At the r2SCAN level, a (001) film of Pd4Au5 (about 12 Å thick ({100} on the underlying cubic axes), with Cu for the outermost Au) shows a work function of 4.85 eV.

At the HSE06+D3(BJ) level, NbMoS2Se2 (space group Cm, No. 8) shows a calculated band gap of 0.00 eV.

According to r2SCAN, La5YC3Se3 (space group Cm, No. 8) has a volume of 24.1 Å³/atom.

According to MACE-MPA-0 (machine-learned potential), the point defect Zn_As (site 2 of 3) in La2AgCu3As4 (space group C222, No. 21) (1 in 12) has a substitution energy of 0.26 eV.

According to PBEsol, a Ca2BN2Cl(001) slab (space group Pnma, No. 62) (13.4 Å film) has a surface energy of 1.71 J/m2.

At the r2SCAN level, Y3CuAg2 (space group P4/mmm, No. 123) shows an elastic constant C44 of 36.19 GPa, a Poisson's ratio (Hill average) of 0.303, a longitudinal speed of sound in a polycrystal of 4.202 km/s, a transverse speed of sound in a polycrystal of 2.234 km/s and an elastic Debye temperature of 262.1 K.

At the PBEsol level, Pd4Zn2GaSn (space group P4/mmm) shows a density of states within about 0.4 eV of the Fermi level of 0.396 states/eV per atom.

According to r²SCAN+D3(BJ), the point defect Se_Ga in spinel zinc gallate (space group Fd-3m, No. 227) (1 in 8) (remark: doubtful) has a calculated widest gap near the Fermi level of 1.146 eV.

At the HSE06 level, Pb7Ge5O16 (space group Pm, No. 6) shows a calculated band gap of 1.05 eV.

At the r2SCAN level, the point defect V_Al^{0} in MnCrAlO4 spinel (space group Imma, No. 74) (28-atom cell, from the pure elements) (remark: doubtful) shows a defect formation energy of 8.45 eV.

According to rVV10+SOC, the point defect La_Ca in CaRhAl5 (space group P4/mmm, No. 123) (1 in 4) (remark: doubtful: it includes the strain energy of another functional's geometry) has a substitution energy of -0.50 eV.

According to optB88-vdW, a LuTlPo2(11-20) slab (space group R-3m, No. 166) (13.2 Å film) has an electron affinity of 3.38 eV.

At the r2SCAN level, AgCu5P (space group P4/mmm, No. 123) shows a lattice constant a of 3.869 Å and a lattice constant c of 6.167 Å.

At the r2SCAN level, the point defect Cu_Lu^{0} in LuCu2O4 (space group I4_1/a, No. 88) (28-atom cell, from the pure elements) shows a defect formation energy of 9.47 eV.

At the HSEsol level, Mg6S4TeSe (space group P1, No. 1) shows a calculated band gap of 3.33 eV.

According to r2SCAN, Zr2Co2Al (space group P4/mbm, No. 127) has a volume of 15.9 Å³/atom.

At the PET-OMAD-S (machine-learned potential) level, In2Ag4BiSb (space group Amm2, No. 38) shows a bulk modulus of 67 GPa.

At the r2SCAN level, SrPtGa3 (space group Cmcm) shows a volume of 20.1 Å³/atom.

According to PBEsol, TiTaCu (space group P4/nmm) has a density of states within about 0.2 eV of the Fermi level of 0.921 states/eV per atom, a shear modulus (Hill average) of 66.27 GPa, a Young's modulus (Hill average) of 174.9 GPa, an elastic constant C11 of 215.3 GPa, an elastic constant C12 of 135.2 GPa and an elastic constant C13 of 127.8 GPa.

At the optB88-vdW level, the point defect Y_La in a sheet of LaFI2 (1 in 9) shows an electron affinity of 3.87 eV.

According to r2SCAN, the point defect V_Nb^{0} (site 1 of 2) in Nb4ZnAlC2 (space group P-6m2, No. 187) (32-atom cell) has a density of states within about 0.4 eV of the Fermi level of 0.404 states/eV per atom.

According to MS-B86bl, TaW3Mo8 (space group Immm, No. 71) has a density of states within about 0.4 eV of the Fermi level of 0.520 states/eV per atom.

According to PBEsol, the point defect Se_F in rutile magnesium fluoride (under -1% of biaxial strain in the (001) plane, 1 in 16) has a lattice constant a of 4.579 Å, a lattice constant c of 3.250 Å, a mean distance from the doped site to its 3 nearest neighbours of 2.491 Å and a change in volume per atom of 5.665 %.

At the r2SCAN level, the point defect Cl_O (3-fold site) in BaMnS2O8 (space group R-3, No. 148) (1 in 32) (remark: doubtful) shows a net spin moment of the cell of 21 μB.